{"compound": "LaCl3 (10-10)", "system": "reaction La* + PF3(g) → La(PF3)* at a top La atom (originally bonded to 8 Cl), simulation cell with a 1.96 nm² cross-section parallel to the surface", "method": "ωB97M-V//r2SCAN+rVV10", "remark": "not checked against measurements", "reaction energy of the ligand's uptake [eV]": -0.50}
{"compound": "ZnF2(110) slab with one more ZnF2 unit", "system": "reaction Zn* + F* + CH3OH(g) → Zn(OCH3)* + HF(g) at the added Zn atom (originally bonded to 5 F), simulation cell with a 1.65 nm² cross-section parallel to the surface", "method": "rev-vdW-DF2//r2SCAN+rVV10", "remark": "not checked against measurements", "reaction energy of the ligand's uptake [eV]": 0.03}
{"compound": "BaF2 (111)", "system": "reaction Ba* + NH3(g) → Ba(NH3)* at a top Ba atom (originally bonded to 7 F), simulation cell with a 1.48 nm² cross-section parallel to the surface", "method": "r2SCAN+rVV10", "remark": "not checked against measurements", "reaction energy of the ligand's uptake [eV]": -0.46}
{"compound": "LiF(100)", "system": "reaction Li* + DME(g) → Li(DME)* (DME = 1,2-dimethoxyethane) at a top Li atom (originally bonded to 5 F), 1.18 nm² cell", "method": "rev-vdW-DF2//r2SCAN+rVV10", "remark": "not checked against measurements", "reaction energy of the ligand's uptake [eV]": -0.53}